Simulation summary

monoclinic Ru6Cu2IrCo6 (Cm, #8) | DFT-r2SCAN (remark: not the ground state; doubtful: it includes the strain energy of another functional's geometry) | ΔE_mix vs. R3m Ru2IrCo2 and R3m Ru2CuCo2 15.78 meV atom⁻¹